Ge$_{2}$BiAsSe$_{5}$ in Cm, No. 8 was studied in r²SCAN (remark: doubtful: the gap is so narrow that the bands may be inverted), where its conduction-band effective mass equals 0.34 m_e.
Within HSE06, LiVTe$_{2}$ in P6$_{3}$/mmc, No. 194 (constrained to the LiNbTe$_{2}$ lattice) is found to have a lowest optical phonon frequency at Γ (imaginary shown as negative) of 31.68 1/cm.